{"formula": "2H-molybdenum(IV) selenide", "case": "Fe_Mo, in the growth that favours it most", "xc": "r²SCAN+rVV10 with HSE06 band edges", "formation energy in the +2 charge state with the Fermi level at the valence band maximum [eV]": 1.61, "formation energy in the +1 charge state with the Fermi level at the valence band maximum [eV]": 1.40, "formation energy in the 0 charge state with the Fermi level at the valence band maximum [eV]": 1.70, "formation energy in the -1 charge state with the Fermi level at the valence band maximum [eV]": 2.44, "formation energy in the -2 charge state with the Fermi level at the valence band maximum [eV]": 3.62, "formation energy in the -3 charge state with the Fermi level at the valence band maximum [eV]": 5.03}
{"formula": "OsBr4 (osmium(IV) bromide)", "sg": "#61", "case": "(0 1 0) face, outermost layer a half-occupied layer of Br, subsurface a half-occupied layer of Br and Os, from the bulk band edges", "xc": "HSE06", "conduction band minimum below the vacuum level [eV]": 5.66}
{"formula": "InP (indium monophosphide)", "case": "Be_In-Mg_In pair", "xc": "r2SCAN", "pair binding energy for Be_In^{-} + Mg_In^{-} → (Be_In-Mg_In)^{2-} (isolated defects minus complex) [eV]": -0.29}
{"formula": "Zn2Si2As3P", "sg": "C2", "case": "(11-1) surface, ending in SiAs over ZnAs, from the bulk band edges", "xc": "r2SCAN", "VBM depth below vacuum [eV]": 5.30}